N1 Si1 Ta1 Zr1 (R3m, rhombohedral); MACE-MPA-0 (machine-learned potential); G_VRH: 41.43 GPa; E_Hill: 112.3 GPa; stiffness matrix element C11: 229.9 GPa; stiffness matrix element C12: 129.3 GPa; stiffness matrix element C13: 115.2 GPa; stiffness matrix element C33: 114.4 GPa
Al3 N1 P2 (P3m1, trigonal), on the lattice of Ga3NP2; PET-OMat-S (machine-learned potential); G_VRH: 42.99 GPa; E_Hill: 110.1 GPa; stiffness matrix element C11: 131.3 GPa; stiffness matrix element C12: 57.58 GPa; stiffness matrix element C13: 46.30 GPa; stiffness matrix element C33: 197.3 GPa
Al1 In2 O6 Sc1 (P-6m2, hexagonal); MACE-MPA-0 (machine-learned potential); G_VRH: 68.87 GPa; E_Hill: 180.6 GPa; stiffness matrix element C11: 248.2 GPa; stiffness matrix element C12: 142.3 GPa; stiffness matrix element C13: 99.75 GPa; stiffness matrix element C33: 257.1 GPa
ZnTe (R3m); PET-OMat-S (machine-learned potential); G_VRH: 18.69 GPa; E_Hill: 48.70 GPa; ΔE relative to the WZ phase: -1.75 meV/atom; Hill-averaged Poisson ratio: 0.303; aggregate compressional wave velocity VP: 3.491 km s⁻¹; isotropic aggregate VS: 1.856 km s⁻¹; vs experiment: ZnTe (F-43m): shear modulus = 23.5 GPa, Young's modulus = 61.1 GPa, Poisson's ratio = 0.31, longitudinal speed of sound = 3.8 km/s (298 K)
Hf1 Si4 Ti2 Zr1 (Pmmm, orthorhombic); PET-OMAD-S (machine-learned potential); G_VRH: 42.69 GPa; E_Hill: 115.0 GPa; Hill-averaged Poisson ratio: 0.347; aggregate compressional wave velocity VP: 5.372 km s⁻¹; isotropic aggregate VS: 2.601 km s⁻¹; Debye temperature derived from elastic moduli: 347.4 K
Hg1 Te3 Zn2 (I-4m2, tetragonal); PET-OMat-S (machine-learned potential); G_VRH: 18.34 GPa; E_Hill: 47.54 GPa; stiffness matrix element C11: 67.64 GPa; stiffness matrix element C12: 17.63 GPa; stiffness matrix element C13: 31.55 GPa; stiffness matrix element C33: 53.36 GPa
Pb2TeS (P4/mmm); PET-OMat-S (machine-learned potential); G_VRH: 22.64 GPa; E_Hill: 58.48 GPa; stiffness matrix element C11: 76.48 GPa; stiffness matrix element C12: 49.14 GPa; stiffness matrix element C13: 15.05 GPa; stiffness matrix element C33: 109.0 GPa
ordered Zn0.25Cd0.75S (P-43m, cubic); WC; G_VRH: 20.53 GPa; E_Hill: 55.97 GPa; stiffness matrix element C11: 84.17 GPa; stiffness matrix element C12: 60.13 GPa; stiffness matrix element C44: 29.38 GPa
SnO2 (R32); PET-OMat-S (machine-learned potential); G_VRH: 8.90 GPa; E_Hill: 23.82 GPa; stiffness matrix element C11: 28.65 GPa; stiffness matrix element C12: 12.37 GPa; stiffness matrix element C13: 24.62 GPa; stiffness matrix element C33: 80.28 GPa; vs experiment: SnO2 (P42/mnm): Young's modulus = 236 GPa (298 K); SnO2 (rutile, P42/mnm): shear modulus = 101.8 GPa
Li1 Mg2 Pt1 (Fm-3m, cubic); PET-OMAD-S (machine-learned potential); G_VRH: 34.57 GPa; E_Hill: 89.36 GPa; stiffness matrix element C11: 95.46 GPa; stiffness matrix element C12: 59.87 GPa; stiffness matrix element C44: 53.82 GPa; Hill-averaged Poisson ratio: 0.292
cubic CsPbF3 (Pm-3m); DFT (PBE); G_VRH: 16.59 GPa; E_Hill: 43.62 GPa; stiffness matrix element C11: 80.57 GPa; stiffness matrix element C12: 18.60 GPa; stiffness matrix element C44: 10.62 GPa
As5 Mn3 Ni1 Sb3 (Pm, monoclinic); PET-OMat-S (machine-learned potential) (remark: not the ground state); G_VRH: 57.78 GPa; E_Hill: 148.9 GPa
Si2 Sr1 (P4332, cubic); DFT (PBE); G_VRH: 31.43 GPa; E_Hill: 80.30 GPa; stiffness matrix element C11: 83.34 GPa; stiffness matrix element C12: 48.50 GPa; stiffness matrix element C44: 46.64 GPa; Hill-averaged Poisson ratio: 0.277
Co3 Fe2 Mn1 Ni6 (Pmm2, orthorhombic); MACE-MPA-0 (machine-learned potential); G_VRH: 94.78 GPa; E_Hill: 242.6 GPa; Hill-averaged Poisson ratio: 0.280; aggregate compressional wave velocity VP: 6.025 km s⁻¹; isotropic aggregate VS: 3.330 km s⁻¹; Debye temperature derived from elastic moduli: 492.8 K
fluorite MgF2; PET-MAD-S 1.6+D3(BJ) (machine-learned potential); G_VRH: 42.58 GPa; E_Hill: 114.6 GPa; stiffness matrix element C11: 314.5 GPa; stiffness matrix element C12: 29.13 GPa; stiffness matrix element C44: 12.93 GPa; vs experiment: MgF2 (rutile, P42/mnm): shear modulus = 54.31 GPa (single crystal, 298 K, Hill average from single-crystal constants, ultrasonic pulse); MgF2 (tetragonal, P42/mnm): Young's modulus = 117 GPa (ceramic)
Bi1 Sb1 (Fm-3m, cubic); MACE-MPA-0 (machine-learned potential); G_VRH: 20.62 GPa; E_Hill: 53.64 GPa; structural energy difference relative to the P21/m form: 18.86 meV/atom